{"compound": "Ge on Si's site near the interface of SiO2 on Si0.5Ge0.5(001) strained to Si", "system": "5.8 Å from interface 1 in a-SiO2, coordinated by 4 O", "method": "HSE", "remark": "one site in one model; shallow levels aren't counted", "stable charge across the gap of Si0.5Ge0.5 [e]": 0.00}
{"compound": "silicon dangling bond backed by one atom each of germanium, oxygen and silicon with added chlorine close to where HfO2/SiO2 meets Si0.5Ge0.5(001) strained to silicon", "system": "0.4 Å into the Si0.5Ge0.5 from interface 4, lower (001) face of Si0.5Ge0.5 against SiO2", "method": "r²SCAN", "remark": "one site in one model; shallow levels aren't counted; a lower structure may be missing", "stable charge across the gap of Si0.5Ge0.5 [e]": 0.00}